Calculated properties

compound; symmetry; case; functional; remark; result
cluster of 6 Au atoms on the bare ZrN(100) surface; -; unreacted with the surface; r²SCAN+rVV10; "this method missed its lab check; a larger cell may hold a lower, longer shape; the program warned about an electronic state"; energy of the heaped or upright form less the flat-lying form 0.79 eV
Ir(acac)(CO)2 adsorbed on Ir(111) precovered with 1.2 acac per nm²; -; 1.61 nm² cell, acac: acetylacetonate; RPBE//rev-vdW-DF2; the same calculation in rev-vdW-DF2 missed its lab check on clean surfaces; "adsorption energy (negative if bound) -0.33 eV; change in adsorption energy from the clean surface (positive if weaker) 0.63 eV"
underdense amorphous InGaZnO4 of density 5.24 g/cm³; -; In atom (bonded to 5 O at 2.03 to 2.54 Å), defect-free, quenched sample 8; r²SCAN; "such values missed their lab check, which had only other elements; a learned potential made the glass"; "quadrupole coupling C_Q of ¹¹⁵In -261 MHz; field-gradient asymmetry η 0.88"
ScSn2; #141; r2SCAN structure; LAK + Boltzmann transport with a constant mean free path; not checked against measurements; "transverse orbital magnetoresistance Δρ/ρ (averaged over three axes, with field times mean free path at 100 T nm) 4.3 %; transverse orbital magnetoresistance Δρ/ρ (averaged over three axes, with field times mean free path at 1000 T nm) 85 %; longitudinal orbital magnetoresistance Δρ/ρ (averaged over three axes, with field times mean free path at 100 T nm) 1.8 %; longitudinal orbital magnetoresistance Δρ/ρ (averaged over three axes, with field times mean free path at 1000 T nm) 24 %"
Zn in place of one Al atom 5.5 Å below the Al-terminated γ-TiAl(110) surface; -; indices of the four-atom cell; RPBE on rescaled rev-vdW-DF2 geometries; the same calculation in rev-vdW-DF2 missed its lab check on pure metals; substitution energy (Zn taken from solid Zn, Al returned to solid Al) 0.44 eV
amorphous SiO2 with 4.1 OH/nm²; -; "reaction O-H* + MoCl5 → O-MoCl4* + HCl at a full inhibitor layer of ethanol (bound by EtOH + OH* → C2H5O* + H2O; 3.4 per nm²), 1.45 nm² cell, gas at 10 Pa"; transition-state theory on r²SCAN+rVV10; "not checked against measurements; one patch of a glass that a learned potential made; other bonds change too; the slab has a lower form; with estimated vibrations"; "log10 of the net rate per site in s⁻¹, ignoring competing reactions (250 °C) -12.4; log10 of the net rate per site in s⁻¹, ignoring competing reactions (400 °C) -9.8; log10 of the net rate per site in s⁻¹, ignoring competing reactions (550 °C) -8.1"
reaction (Cp)* → CHCHCHCHCH* on Ni/Si-terminated NiSi(010) (axes b < a < c); -; -; RPBE//rev-vdW-DF2; "not checked against measurements; the surface itself rearranges"; reaction energy (each species adsorbed separately) 0.48 eV
SiHOCH(CH3)2 on Si-terminated C54-TiSi2(111); -; -; r²SCAN+rVV10//rev-vdW-DF2; the same calculation in rev-vdW-DF2 missed its lab check; formation energy (against CH4(g), H2O(g), SiH4(g) and H2(g)) 0.91 eV